Formula, System, Functional, Remark, "Energy relative to the bulk cubic (fluorite, Fm-3m) phase and free H2O at 0 K [meV per cation]"
"a free-standing (100) film of 6 cation layers cut from cubic (fluorite, Fm-3m) CeO2", with 3 H2O taken up on each face per 29 Å² cell, PBEsol on r2SCAN+rVV10 geometries, not checked against measurements, -99.9